In the lab, LiGdF4 (I41/a) shows a bulk modulus of 76 GPa (Birch-Murnaghan fit).
Task: estimate the rVV10 result for scheelite-type gadolinium lithium fluoride.
Answer: bulk modulus B 81 GPa

As measured, PbF2 (Fm-3m) has a bulk modulus of 63 GPa (cubic, 296 K, adiabatic).
Q: What does LAK give for fluorite-type lead difluoride?
A: The bulk modulus B is 75 GPa.